DFT results

Q: What does r2SCAN+rVV10 give for Ge_2O≡Ge dangling bond near the Ge(001)/SiO2 interface (0.6 Å into the Ge from interface 1, total charge 0, reaction: Ge• + HCl → Ge-Cl + H) (remark: one path at one site in one model; a route with other bond changes is lower; the released atom ends up bonded, not free; an end point may not be fully relaxed; may include a change elsewhere in the stack; more than one step, with one saddle converged; not checked against measurements)?
A: The energy of the transition state relative to the neutral dangling bond alone and HCl in the gas is 1.41 eV.

Task: estimate the hybrid DFT (HSE06) result for a Ge dangling bond backed by two Si and one Ge near the interface of SiO2 on relaxed Si0.5Ge0.5(001) (0.5 Å into the Si0.5Ge0.5 from interface 2, total charge 0, reaction: Ge• + HCl → Ge-Cl + H) (remark: one path at one site in one model; a route with other bond changes is lower; the released atom ends up bonded, not free; not checked against measurements).
Answer: energy of the transition state relative to the neutral dangling bond alone and HCl in the gas 1.44 eV